HCN adsorbed on the W(110) surface | rev-vdW-DF2 (remark: this method missed its lab check) | adsorption energy, with more negative values meaning stronger binding -3.62 eV | formation energy taking CH4(g), NH3(g) and H2(g) as reference states -0.41 eV
beta-Si3N4, titanium at an interstitial site, μ_tot(q = 0) = 2 μB, μ_tot(q = -1) = 1 μB, q = -1 in a metastable atomic configuration | r2SCAN + one-dimensional multiphonon theory with HSE06 coupling (remark: one charge is never the lowest (negative U); such values missed their lab check badly, and real capture can be far faster) | electron trapping cross-section at room temperature, direct multiphonon mechanism, trap charge 0 before capture 4.5e-17 cm²
Sc substituting for Al at the Σ11 (113)[1-10] symmetric tilt grain boundary in L12 Al3Sc, areal solute density 0.9 atoms/nm² | r2SCAN + Landauer transport (remark: this method missed its lab check on pure metals' clean boundaries; may not be converged) | solute-induced increase in specific grain boundary resistance -0.14 fΩ m² | resistance-area product 1.60 fΩ m² | mean electron reflectance 47.8 % | Landauer conductance per unit cross-sectional area 0.2986 ×10¹⁵ S/m²
Cu 4-atom cluster on dimerized Ge(100)-(2×1) carrying a single H on every dimer atom, energetically best arrangement flat on the substrate | r2SCAN+rVV10 (remark: may include a change of the surface itself; the flat form isn't level) | minimum intra-cluster Cu-Cu bond length 2.32 angstrom | distance to the nearest surface H atom 1.64 angstrom | sum of the Bader charges of the cluster atoms 0.14 e | Hirshfeld net spin population N↑ − N↓ of the cluster 0.0 μ_B | cluster adhesion energy referenced to the unrelaxed gas-phase cluster in its supported shape (positive means bound) 4.82 eV